- GeSb₂S₂Te₂ (I-4m2, No. 119): PBEsol formation enthalpy -0.02 eV/atom
- Zn₄Co₆O₁₃ (Fmm2, No. 42): r2SCAN maximum atom-resolved spin moment 2.850 μ_B
- iron palladium (FePd) (Pm-3m, No. 221): EAM (force field) (remark: not the ground state) G_VRH 42.67 GPa, VRH Young's modulus 118.1 GPa, elastic stiffness c11 186.6 GPa, elastic stiffness c12 162.0 GPa, elastic stiffness c44 91.27 GPa
- VNbO₄ (I-4m2, No. 119), (001) in-plane biaxial strain of -1%: PBE magnetization M 0.31 μB per atom
- WMoS₄, two-dimensional (2D) nanosheet, uniaxial Δa/a_0 = -1%, with a the shortest lattice vector: MACE-MPA-0 (machine-learned potential) energy relative to the unstrained structure 1.411 meV atom⁻¹, uniaxial stress (tension positive) -1.532 N/m
- InBPSb (Pmm2, No. 25): MACE-MPA-0 (machine-learned potential) (remark: doubtful: the cell is unstable against strain in DFT) G_VRH 9.62 GPa, VRH Young's modulus 27.20 GPa, ν_VRH 0.414, polycrystalline longitudinal elastic wave velocity v_l 3.478 km s⁻¹, S-wave velocity of the polycrystalline material 1.333 km s⁻¹, Debye temperature (elastic) 162.2 K
- MnPtGa (F-43m, No. 216): r2SCAN (remark: not the ground state) magnetization M 1.36 μB per atom; vs lab value: saturation moment per atom 1.06 μB (C1_b half-Heusler)
- WSeTe, sheet, +1.2% biaxial strain in its plane: r2SCAN (remark: without LO-TO splitting) highest optical phonon frequency at Γ 278 cm^-1
- GeSiC₂ (P-6m2, No. 187), +0.5% [0001] uniaxial strain: PBE+D3(BJ) minimum optical phonon frequency ω_min at the Γ point (imaginary modes negative) 48.08 cm^-1, average high-frequency dielectric constant 9.092, long-wavelength refractive index n_∞ averaged over polarisation directions 3.015
- SiGe (Imm2, No. 44): HSE06@PBE computed E_g 1.03 eV; vs lab value: Si0.5Ge0.5 (alloy, amorphous): optical gap 1.45 eV (film, hydrogenated a-Si,Ge:H, about 50 at.% Ge, glow discharge, Tauc plot)
- 4H-SiC (P63mc), +2.4% biaxial strain in the (0001) plane: GW (G₀W₀@PBE) computed E_g 2.87 eV; vs lab value: unstrained SiC (4H, P63mc): band gap 3.23 eV (approximate)
- Pd₂Ni₃ (C2/m, No. 12), spin-unpolarized: PW91 computed E_g 0.00 eV
- Ta2WMo3C6 (Cm), +4.5% uniaxial strain along [001]: PET-OMat-S (machine-learned potential) cell volume per atom 11.0 Å3/atom
- In3GaTe2Se2 (P3m1): PET-OMAD-S+D3(BJ) (machine-learned potential) bulk modulus K 33 GPa
- Mg2CdZnSe4 (C2/m): PBEsol minimum optical phonon frequency ω_min at the Γ point (imaginary modes negative) 51.13 cm^-1
- Pb₂CdSeTe₂ (I4mm, No. 107), (001) in-plane biaxial strain of +3%: PBE (remark: doubtful) density of states within about 0.2 eV of the Fermi energy 0.051 states/eV per atom
- ZnAl2O4 spinel (Fd-3m): MACE-MPA-0 (machine-learned potential) formation enthalpy -2.78 eV/atom; vs lab value: formation enthalpy -2071 kJ/mol (298 K)
- InGa₂AlO₆ (Cm, No. 8), (010) in-plane biaxial strain of -1%: PBE a 12.61 Å, length of lattice vector b 3.158 Å, c lattice constant 5.902 Å, volumetric mass density 5.464 g/cm³, mean nearest-neighbour distance 1.867 Å, distance from aluminum to the closest atom in its first coordination shell 1.763 Å
- ZrTi₂SnS₈, two-dimensional (2D) nanosheet, biaxial in-plane strain ε = +1%: MS2 computed E_g 0.78 eV
- Cs₂AgAuI₃Cl₃ (Amm2, No. 38), 33% unlike-species pairs, Amm2 ordering: PBE volumetric mass density 4.547 g/cm³, mean nearest-neighbour distance 2.791 Å, a 11.61 Å, length of lattice vector b 11.40 Å, c lattice constant 11.67 Å
- MgCdSc₄Se₈ (F-43m, No. 216): PET-OMat-S (machine-learned potential) G_VRH 20.12 GPa, VRH Young's modulus 54.06 GPa, elastic stiffness c11 74.40 GPa, elastic stiffness c12 49.05 GPa, elastic stiffness c44 27.43 GPa
- In₂GaAlO₆ (P-6m2, No. 187): PW91 orientationally averaged effective hole mass (harmonic average) 1.803 m_0
- Sn5S9Se, sheet: PBEsol (remark: doubtful) conduction band minimum below the vacuum level 5.25 eV
- PdAuSn8 (C222), -0.75% biaxial strain in the (001) plane: r2SCAN density of states within about 0.2 eV of the Fermi energy 0.359 states/eV per atom, average in-plane stress (tensile positive) -0.903 GPa
- TiSn₂S₃Se₃, two-dimensional (2D) nanosheet, +1% uniaxial strain along the shortest lattice vector, other dimensions fixed: PBEsol (remark: doubtful) work function φ 5.97 eV
- Nb₆Co₇ μ phase: MS2 magnetization M 0.17 μB per atom
- MgGeNP (P3m1): r2SCAN conduction-band effective mass 0.32 m_0
- B1 zirconium(III) nitride, (001) in-plane biaxial strain of -1%: LDA density of states within about 0.2 eV of the Fermi energy 0.314 states/eV per atom, average electron speed at the Fermi level 10.63 10⁵ m/s, energy relative to the unstrained structure 5.533 meV atom⁻¹, average in-plane stress (tensile positive) -7.872 GPa
- KLiAu₂S₂ (Amm2, No. 38), (001) in-plane biaxial strain of +0.8%: PBE computed lowest direct band-gap energy E_dir 2.117 eV
- InCu7O4 (P2/m), +2% uniaxial strain along [001], other dimensions held: MACE-MPA-0 (machine-learned potential) energy relative to the unstrained structure 1.549 meV atom⁻¹, uniaxial stress σ (positive in tension) 1.702 GPa
- wurtzite zinc monoxide (P6₃mc, No. 186), +1.2% [0001] uniaxial strain: LDA energy relative to the unstrained structure 0.723 meV atom⁻¹, uniaxial stress σ (positive in tension) 1.693 GPa
- Fe2IrPd (P4/mmm), -1.6% biaxial strain in the (001) plane: PBE maximum atom-resolved spin moment 2.810 μ_B, energy relative to the unstrained structure 5.851 meV atom⁻¹, average in-plane stress (tensile positive) -4.342 GPa